formula & space group & case & method & remark & result \\
\hline
Ag1 Al1 Cd2 Se4 & P1 & 58% unlike-species pairs, P1 ordering & PET-OMat-S (machine-learned potential) & - & volume 27.6 Å³/atom \\
Al3 C2 Hf1 N2 & C2/m & in the HfMo$_{3}$C$_{2}$N$_{2}$ lattice & MS-PBEl & - & density of states within about 0.2 eV of the Fermi level 0.216 states/eV per atom \\
ordered W$_{0.75}$Mo$_{0.25}$Si$_{2}$ & Cmmm & biaxially strained by +1.2% in the (010) plane & PET-MAD-S 1.6 (machine-learned potential) & - & volume 13.6 Å³/atom \\
In5P3As2 & C2 & - & GGA-PBEsol & - & transverse speed of sound in a polycrystal 2.416 km/s; elastic Debye temperature 269.4 K \\
Cu4 Mg1 Ta1 & F$\bar{4}$3m & biaxially strained by +1.5% in the (001) plane & LDA & - & density of states within about 0.2 eV of the Fermi level 0.725 states/eV per atom \\
Sc8Pt4Cu2ZnCd & P2/m & - & HSE06 & - & calculated band gap 0.00 eV \\
AgCo4 & I4/m & - & BEEF-vdW & - & density of states within about 0.2 eV of the Fermi level 0.956 states/eV per atom; spin polarisation near the Fermi level -69.70 %; largest spin moment on one atom 1.668 μB \\
CuAgSbO3 & Pc & at 10 GPa & r2SCAN+D3(BJ) & doubtful & hole mass (harmonic mean over directions) 2.537 m_e \\